1. formation of CO* and an adsorbed hydrogen atom from HCO* on silicon-terminated C49-type TiSi₂(021) (Miller indices for a < c < b): r2SCAN+rVV10//rev-vdW-DF2 (remark: the same calculation in rev-vdW-DF2 missed its lab check) activation barrier from the adsorbed reactant 0.99 eV
2. CH₃O* → CH₃* + O* on Mo(110): r2SCAN+rVV10//rev-vdW-DF2 (remark: the same calculation in rev-vdW-DF2 missed its lab check; a stray imaginary mode, so a lower structure may lie near) activation barrier from the adsorbed reactant 1.34 eV